1. amorphous InGaZnO4 of low density (4.75 g/cm³), Ga atom (neighbours O at 1.81, 1.86, 1.87 and 1.88 Å; nearest metal Zn at 3.00 Å; 4.55 Å from the defect) at an O vacancy (charge +1; the missing O was bonded to 2 In and 1 Zn; nearest metals In at 2.1 Å, Zn at 2.4 Å, Zn at 2.8 Å, Zn at 3.7 Å and Ga at 4.0 Å): LAK on r2SCAN geometries (remark: not checked against measurements; a learned potential made the glass; the isotropic part lacks core polarization; this form is never the stable one in HSE06) ⁶⁹Ga isotropic hyperfine coupling constant 78.2 MHz, principal ⁶⁹Ga hyperfine coupling constant of smallest magnitude 73.4 MHz, intermediate-magnitude ⁶⁹Ga A-tensor principal component 73.7 MHz, principal value of A(⁶⁹Ga) with the largest magnitude 87.6 MHz
2. Ga2O3 (amorphous), Ga atom (neighbours O at 1.85, 1.89 and 1.95 Å; H at 1.67 Å; nearest metal Ga at 2.95 Å; 1.52 Å from the defect) at an O vacancy holding one H (charge 0; as H on metal; the missing O was bonded to 3 Ga; nearest metals Ga at 1.5 Å, Ga at 1.7 Å, Ga at 2.7 Å, Ga at 2.8 Å and Ga at 3.4 Å): r2SCAN (remark: not checked against measurements; a learned potential made the glass; this method's Ga and In couplings were 30 to 70% too small in two measured radicals; the isotropic part lacks core polarization; this form is never the stable one in HSE06) ⁶⁹Ga isotropic hyperfine coupling constant 31.4 MHz, principal ⁶⁹Ga hyperfine coupling constant of smallest magnitude 3.8 MHz, intermediate-magnitude ⁶⁹Ga A-tensor principal component 9.5 MHz, principal value of A(⁶⁹Ga) with the largest magnitude 81.0 MHz
3. amorphous Ga-Zn-O with Ga:Zn = 2:1, Ga atom (neighbours O at 1.81, 1.82, 1.86 and 1.88 Å; nearest metal Ga at 2.76 Å; 7.75 Å from the defect) at an O vacancy holding one H (charge 0; as H on metal; the missing O was bonded to 2 Ga and 1 Zn; nearest metals Ga at 1.8 Å, Ga at 1.8 Å, Zn at 2.2 Å, Ga at 3.0 Å and Zn at 3.1 Å): HSE06 on r2SCAN geometries (remark: not checked against measurements; a learned potential made the glass; this method's Ga and In couplings were 30 to 70% too small in two measured radicals; the isotropic part lacks core polarization; this form is never the stable one in HSE06) ⁶⁹Ga isotropic hyperfine coupling constant 28.8 MHz, principal ⁶⁹Ga hyperfine coupling constant of smallest magnitude 27.5 MHz, intermediate-magnitude ⁶⁹Ga A-tensor principal component 27.8 MHz, principal value of A(⁶⁹Ga) with the largest magnitude 30.9 MHz